According to SevenNet-l3i5 (machine-learned potential), Na₂Te₂Zn [#14] has a volume per atom of 30.7 Å3/atom.

According to DFT-LDA, NiAs-type magnesium monosulfide [#194] has a calculated smallest direct gap of 3.629 eV.

At the DFT (PBEsol) level, InSn₅Y₂ [#139] shows an electronic density of states near the Fermi level (within about 0.2 eV) of 0.505 states/eV per atom.

At the DFT (PBE) level, Se₅V₂ [#139] shows an electronic density of states near the Fermi level (within about 0.2 eV) of 0.744 states/eV per atom.

At the RPBE level, NiF₂ (nickelous fluoride) [#136] (on the lattice of VF2) shows a net magnetization of 0.67 μB/atom.

At the DFT (PBE) level, FeSe [P4/nmm] (remark: doubtful) shows an electronic density of states near the Fermi level (within about 0.2 eV) of 0.754 states/eV per atom and a mean Fermi velocity ⟨v_F⟩ of 2.460 10⁵ m/s.

At the PET-OMat-S (machine-learned potential) level, CrO₁₂W₃ [#75] shows a lowest zone-center optical phonon frequency (negative if imaginary) of -110.0 cm⁻¹.

At the DFT (PBEsol) level, Co₃Nb₂Ru [#194] shows an electronic density of states near the Fermi level (within about 0.4 eV) of 1.288 states/eV per atom, a spin polarization near the Fermi level of -3.26 % and a highest spin magnetic moment among all atomic sites of 0.312 μB.